formula, space group, case, theory, remark, result
SrCu3InS4, Ama2, -, SevenNet-l3i5 (machine-learned potential), -, formation enthalpy -0.72 eV atom⁻¹
NiTaF6, P4/mmm, "P4/mmm site ordering, fraction of unlike pairs = 33%", DFT-r2SCAN, -, average volume per atom 16.1 Å³/atom
Fe2Mn, Immm, -, DFT-PBEsol, not the ground state; doubtful, magnetic moment 0.58 μ_B/atom
MoSn3S8, P3m1, -, DFT-HSE06, -, DOS within ~0.4 eV of EF 0.110 states/eV per atom